Calculated properties

Br loss from MoBr₄* to give MoBr₃* and Br* on the Si-terminated (112) facet of tetragonal-phase MoSi₂ already carrying 7.3 H adatoms per nm², 1.24 nm² surface supercell; harmonic transition-state theory on r2SCAN+rVV10//rev-vdW-DF2 (remark: the same calculation in rev-vdW-DF2 missed its lab check on clean surfaces' barriers; the surface itself rearranges; the layer rearranges into a higher form than its reference, and a lower one may exist; may be too fast, as any rise to the separated fragments isn't counted); log10 of the forward rate constant in s⁻¹ (200 °C): 11.8; log10 of the forward rate constant in s⁻¹ (300 °C): 11.9; log10 of the forward rate constant in s⁻¹ (400 °C): 12.0; log10 of the reaction probability per collision from the gas (300 °C, if the layer doesn't block it): 0.0
supported Ta cluster (4 atoms) on clean TiO₂(110) in the rutile structure, minimum-energy piled-up or vertical arrangement; r2SCAN+rVV10 (remark: depends on the slab's thickness); shortest Ta-Ta distance within the cluster: 2.56 Å; shortest distance to a surface O atom: 2.06 Å; net Bader charge on the cluster: 2.70 e; net Hirshfeld spin moment on the cluster: 2.1 μB; adhesion energy against the free cluster frozen in this shape (positive if bound): 9.65 eV
gas-phase protonolysis CrO₂Cl₂ + (CH₃)₃CNH₂ → CrO₂((CH₃)₃CNH)Cl + HCl; ωB97M-V//ωB97X-D3(BJ) (remark: this method missed its lab check on activation energies); activation enthalpy at 298 K (from separated reactants, singlet path): 38.6 kJ/mol
diamond(100)-(2×1) with each dimer atom capped by one H, etch step (*C)2(*CH)CH + NF2(g) → (*C)2(*CH)C• + NHF2(g) (NF2• taking H), 1.01 nm² supercell; r2SCAN+rVV10; zero-point correction to the activation barrier (from the adsorbed state): -0.08 eV; zero-point correction to the transition-state energy (relative to the separated reactants): -0.07 eV; zero-point correction to the adsorption energy before reaction: 0.01 eV; zero-point correction to the reaction energy (from the separated reactants to the separated products): 0.03 eV
a-Ga-Zn-O (cation ratio Ga:Zn = 5:1), O atom (bonded to 3 Ga; 3.23 Å from the defect) at interstitial H (charge -1; as a hydroxyl; nearest metals Ga at 2.5 Å, Zn at 2.6 Å, Ga at 2.7 Å, Zn at 2.8 Å and Ga at 3.0 Å); DFT-r2SCAN (remark: such values missed their lab check; a learned potential made the glass; metals trap two of the electrons); quadrupole coupling C_Q of ¹⁷O: 5.12 MHz; field-gradient asymmetry η: 0.16
amorphous 1:3:2 indium-gallium-zinc oxide, O atom (neighbours Ga at 1.82 Å (which has 4 O), Zn at 1.94 Å (5 O), Ga at 1.97 Å (5 O)), pristine structure from quench run 5, 1 eV line broadening, absolute energy scale set by the measured peak of ZnO; LAK with a full core hole on r2SCAN geometries (remark: such values missed their lab check; a learned potential made the glass); onset of the O K-edge absorption (where the cross-section reaches 0.25 Mb): 532.34 eV; centroid of the O K-edge absorption (over 528 to 548 eV): 538.77 eV; peak energy of the O K-edge absorption (1st of 3 peaks): 535.0 eV; peak energy of the O K-edge absorption (2nd of 3 peaks): 539.3 eV; peak energy of the O K-edge absorption (3rd of 3 peaks): 544.8 eV
clean silver (111) surface, ordered monolayer of the phosphonic acid C12H27O3P (R-PO(OH)2 → RPO3* + H2, R = dodecyl); BEEF-vdW on rev-vdW-DF2 geometries (remark: not checked against measurements; a small difference, which magnifies errors); reaction energy per added molecule (on going from 3.47 to 3.97 per nm², negative if favourable): 3.1 eV; reaction energy per added molecule (on going from 3.97 to 4.63 per nm², negative if favourable): 1.5 eV
bare Re(0001) surface, C atom (in C3H9Si; bonded to 3 H and Si; one of 2 alike) of the adsorbed product of the step SiMe3(NMe2) → SiMe3* + NMe2*, 0.95 nm⁻² coverage; RPBE ΔSCF on r2SCAN+rVV10 geometries (remark: not checked against measurements; the product may have lower forms); core-level C 1s binding-energy shift (relative to C bonded to 3 H and Si in gaseous SiMe3(NMe2), after adding the adsorbate-free surface's work function): -1.08 eV
gas-phase exchange reaction between SiH[N(CH₃)₂]3 and Si₂H₆ to form SiH₂[N(CH₃)₂]2 + CH₃N(CH₃)SiH₂SiH₃; transition-state theory with Eckart tunneling on PW6B95-D3(BJ)//ωB97X-D3(BJ) (remark: not checked against measurements); log10 of the rate constant in cm³ molecule⁻¹ s⁻¹ (100 °C, high-pressure limit): -28.1; log10 of the rate constant in cm³ molecule⁻¹ s⁻¹ (200 °C, high-pressure limit): -25.5; log10 of the rate constant in cm³ molecule⁻¹ s⁻¹ (300 °C, high-pressure limit): -23.8; log10 of the rate constant in cm³ molecule⁻¹ s⁻¹ (400 °C, high-pressure limit): -22.5
a-Ga₂O₃, Ga atom (bonded to 4 O; 2.43 Å from the defect) at interstitial H (charge +1; as a hydroxyl; nearest metals Ga at 2.4 Å, Ga at 2.5 Å, Ga at 3.0 Å, Ga at 3.1 Å and Ga at 3.2 Å); DFT-r2SCAN (remark: such values missed their lab check; a learned potential made the glass; the sign means little, as η is near 1); quadrupole coupling C_Q of ⁷¹Ga: -16.8 MHz; field-gradient asymmetry η: 0.95
gas-phase dissociative ionization e⁻ + Zr(SiH3)(NMe2)3 → Zr(NMe2)3⁺ + SiH3 + 2 e⁻; r2SCAN-D4//ωB97X-D3(BJ) (remark: not checked against measurements); thermochemical threshold energy at 0 K: 7.84 eV
free-standing ZrO₂ slab (parent phase: monoclinic P21/c, orientation: (001), cation layers: 6), (2×1) surface supercell, unpassivated, 2 Ga_Zr + 1 V_O per 54 Å², dopants in the central layers; one-shot HSE06 on r2SCAN+rVV10 orbitals and geometries (remark: not checked against measurements; the doped film is only metastable); solution energy (taking up β-Ga2O3 and giving off monoclinic ZrO2): 0.935 eV per Ga